DFT results

NaTlS (space group P3m1) / HSE06 / elastic Debye temperature θD 106.7 K
AuNi₂ (space group I4/mmm, No. 139) / EAM (force field) / elastic Debye temperature θD 202.7 K
InAl₅P₆ (space group C222, No. 21) / GFN1-xTB (tight binding) / elastic Debye temperature θD 414.9 K
Sc2AlN3 (space group P2/m) / PBEsol / elastic Debye temperature θD 940.3 K
Mg5STe4 (space group I-4m2) / PBEsol / elastic Debye temperature θD 197.5 K
NaBaAs (space group P4/nmm, No. 129) / PBEsol / elastic Debye temperature θD 222.8 K
CdSnO₃ (space group P2₁/m, No. 11) / WC / elastic Debye temperature θD 300.2 K
PtPdAgAl (space group P4mm, No. 99) / PBEsol / elastic Debye temperature θD 308.3 K
Pt8AgAu (space group P2/m) / PBEsol / elastic Debye temperature θD 239.0 K
Ni2Ag3 (space group R-3m) / PBEsol / elastic Debye temperature θD 312.4 K
MoRuHg (space group I4mm, No. 107) / PBEsol / elastic Debye temperature θD 318.4 K
Sn2PbSiO8 (space group Cmmm) / PBEsol / elastic Debye temperature θD 519.8 K
LiSr₂AgO₄ (space group P4/mmm, No. 123) / rVV10 / elastic Debye temperature θD 406.9 K
RbIBr₂ (space group R3̄m, No. 166) / AM05 / elastic Debye temperature θD 99.00 K
KBeSb (space group P-6m2) / PBEsol / elastic Debye temperature θD 287.5 K
MoPtNi2 (space group I-4m2) / PBEsol / elastic Debye temperature θD 407.9 K
Ti2ZnPb (space group P4/mmm) / HSE06 / elastic Debye temperature θD 354.1 K
ordered In₀.₅Ga₀.₅Ni (space group P4/mmm, No. 123) / PBEsol / elastic Debye temperature θD 331.6 K
VPdS₂ (space group R3̄m, No. 166) / PBEsol / elastic Debye temperature θD 430.3 K
LaNaOS (space group P4/nmm) / PBEsol / elastic Debye temperature θD 327.6 K
Ti₃N₄ (space group C2/m, No. 12) / LDA / elastic Debye temperature θD 863.4 K
BaAgN₂ (space group P4/mmm, No. 123) / WC / elastic Debye temperature θD 262.5 K
Bi₃SbS₄O₄ (space group Amm2, No. 38) / PBEsol / elastic Debye temperature θD 205.8 K
CuAlSTe (space group I2₁2₁2₁, No. 24) / PBEsol / elastic Debye temperature θD 292.3 K / hole effective mass (harmonic mean over directions) 0.320 m₀